Computed values

Calculations on an O atom (bonded to 4 In; 3.08 Å from the defect) at interstitial H (charge -1; as H on metal; nearest metals Zn at 1.7 Å, In at 1.8 Å, Zn at 2.5 Å, In at 2.8 Å and Zn at 3.3 Å) in amorphous In-Zn oxide (In:Zn = 1:1) with HSE06 on r2SCAN geometries (remark: such values missed their lab check; a learned potential made the glass; usually not the lowest form at this charge) yield a ¹⁷O quadrupolar coupling constant C_Q of 2.34 MHz. Calculations on the first intermediate in the aqueous cleavage of the Si-N bond of Si(OSiH3)(NH2)2-NHSiH3 (a cluster model of silicon oxynitride) by HF with H3O⁺ (3 further explicit waters, etchant at 1 mol/L, its parts already together, associative path; at this point: adduct) with B3LYP-D4/C-PCM yield a Si(central)–N(leaving) bond length of 1.724 Å, a new Si–F bond length of 1.738 Å and an entering group–reaction centre–leaving group bond angle of 90 °. Calculations on the (11 -1 1)-oriented surface of cubic Al (Fm-3m, No. 225) (unreconstructed (100) vicinal) with LDA on rescaled PBEsol geometries (remark: not checked against measurements) yield a workfunction of 4.37 eV. Calculations on La- and Ta-codoped o-ZrO2 (Pca2₁), La at 3.12% and Ta at 3.12% of the cation sublattice (mechanically free, single SQS configuration Zr30LaTaO64, uniform polarization flip, spacer layers turn polar and polar layers turn into spacers) with r2SCAN (remark: not checked against measurements) yield a reaction energy of polarization switching, E_final − E_initial, without dopant rearrangement of 0.3 meV per formula unit and a P_s along c (ΔP/2) of 50.4 μC cm⁻². With detailed balance with unit sticking on rev-vdW-DF2, we obtain for CO2 adsorbed on Ni/Si-terminated NiSi(111) (remark: this method missed its lab check on binding energies) a log10(k_des/s⁻¹) at 200 °C of 6.9, a log10(k_des/s⁻¹) at 300 °C of 8.5 and a log10(k_des/s⁻¹) at 400 °C of 9.6. Calculations on the formation of the [Zr(H3SiO4)(OH)4(H2O)]⁻ anion by H⁺ release from aqueous [Zr(H3SiO4)(OH)3(H2O)2] (ligand, in any protonation state: silicate) with PBE0-D3(BJ)/SMD//B3LYP-D4 with 12 explicit outer waters (remark: the same calculation in ωB97M-V/SMD missed its lab check; the method's mean absolute error on like measurements is 2.2 log units) yield a pK_a at 25 °C of 9.5. With PBE0-D3(BJ)/SMD//B3LYP-D4 with no outer waters, we obtain for the aqueous equilibrium [MnCl3(H2O)2]⁻ + Cl⁻ ⇌ [MnCl4]²⁻ + 2 H2O (remark: the same calculation in ωB97M-V/SMD missed its lab check; the method's mean absolute error on like measurements is 8.8 log units) a decadic logarithm of the complexation constant at 25 °C of 6.7. With HSE06+rVV10 on r2SCAN+rVV10 geometries, we obtain for one Pt atom on free-standing pristine monolayer GaSe (remark: not checked against measurements) an energy barrier for passing through the monolayer from its lowest-energy site of 2.16 eV. Calculations on the reaction Si-N + CH3OH → Si-OCH3 + H-N of one molecule with one Si-N bond in hydrogenated amorphous silicon carbonitride (a-SiCN:H, 39 at.% H, Si36N22C28H54 cell) (a single 1.77 Å bond taken as typical, Si under attack has 1 Si–N and 3 Si–C bonds, leaving N bridges 3 Si with angles of 113° and 119° to the attacked bond) with PBE0-D3(BJ) on r2SCAN+rVV10 geometries (remark: the glass is a bond-switching model) yield a calculated E_LUMO − E_HOMO at Γ for the starting cell without the molecule of 5.49 eV, a calculated Γ-point band gap of the supercell in the pre-reaction complex of 5.54 eV, a calculated E_g (Γ point, TS) of 5.47 eV and a calculated supercell band gap at Γ in the product state of 5.49 eV. Calculations on the dissociation of adsorbed SiF3CH3 into adsorbed SiF2CH3 and adsorbed F on the Ru/Si-terminated (110) surface of CsCl-type RuSi with harmonic transition-state theory on r2SCAN+rVV10//rev-vdW-DF2 (remark: the same calculation in rev-vdW-DF2 missed its lab check on barriers) yield a 200 °C forward rate constant, log10(k/s⁻¹) of -0.3, a 300 °C forward rate constant, log10(k/s⁻¹) of 1.8, a 400 °C forward rate constant, log10(k/s⁻¹) of 3.3, a log10 of the reverse rate constant in s⁻¹ at 300 °C, per site at unit coverages of 2.8 and a common logarithm of the reaction probability per molecule striking the surface from the gas at 300 °C of -10.8. With r2SCAN on r2SCAN+rVV10 geometries, we obtain for a C atom (bonded to O and Co, and to 3 Ru of the surface; one of 2 alike) of intact adsorbed CoCp(CO)2 on Ru(0001), with a quarter layer of O in hcp hollows (2×2) (coverage 0.99 per nm²) a Bader effective charge of carbon in the ground state of 0.48 e, an atoms-in-molecules (AIM) charge on C with the core vacancy present and its charge counted of -0.22 e and a Bader electrons gained by the adsorbate upon core-hole creation (overestimates the charge transfer) of 1.10. Calculations on a Zn atom (neighbours O at 1.88, 1.90 and 1.90 Å; nearest metal Zn at 2.90 Å; 2.54 Å from the defect) at an O vacancy (charge +2; the missing O was bonded to 2 In and 2 Zn; nearest metals In at 2.4 Å, Zn at 2.5 Å, Zn at 2.5 Å, In at 2.7 Å and Zn at 3.0 Å) in amorphous In-Ga-Zn oxide (In:Ga:Zn = 5:1:3) with LAK on r2SCAN geometries (remark: such values missed their lab check; a learned potential made the glass) yield a nuclear quadrupole coupling constant C_Q of ⁶⁷Zn of 57.2 MHz and an asymmetry parameter η of the electric field gradient tensor of 0.05. With r2SCAN+rVV10, we obtain for the reaction Cl* + H* → HCl(g) (recombinative desorption) at neighbouring atoms of two dimers in one row (Si-Cl and Si-H) on Ge(001) 2×1 surface with the first layer replaced by Si, without co-adsorbates (2.56 nm² surface cell) (remark: the saddle may be that of another motion) a transition-state interatomic distance of the Cl–H bond made in the reaction of 1.32 Å, a transition-state interatomic distance of the Si–H bond broken in the reaction of 2.41 Å, a transition-state interatomic distance of the Si–Cl bond broken in the reaction of 3.66 Å and a lower bound on the imaginary mode frequency at the first-order saddle point of 25 cm⁻¹. With transition-state theory on rev-vdW-DF2//r2SCAN+rVV10, we obtain for the reaction [C6H6N]* + RuCp2 → C5H5* + [C6H6N]Ru(C5H5) (RuCp2 = bis(cyclopentadienyl)ruthenium) at a full inhibitor layer of aniline (bound by aniline → C6H6N* + ½ H2; 4.5 per nm²), less one molecule per cell, on TiN (100), bare (1.78 nm² supercell, gas pressure 10 Pa) (remark: not checked against measurements; from a constrained structure, not a true saddle; with estimated vibrations) a common logarithm of the forward reaction rate coefficient (per second, from the adsorbed state) at 250 °C of -34.7. Calculations on interstitial Au in α-Al2O3 (R-3c) (charge +1, atom: O with 3 Al at 1.77 to 1.87 Å, 1 Au at 2.03 Å and 1 O at 2.29 Å, 2.0 Å from the defect) with r2SCAN yield a ground-state partial charge on oxygen from Bader analysis of -1.51 e and a defect-induced change in the Bader charge on oxygen of 0.16 e. With rev-vdW-DF2, we obtain for one Zn-for-Al substitution 5.8 Å deep in RuAl(100) with Al termination a z(Zn) − z(top atoms of clean surface) of -5.79 Å, a Zn displacement from the ideal lattice site of 0.00 Å, a Zn–Ru NN distance of 2.59 Å, a Zn–Al NN distance of 2.98 Å, a Bader net atomic charge Q(Zn) of 0.26 e and a maximum displacement of the host atoms of 0.01 Å.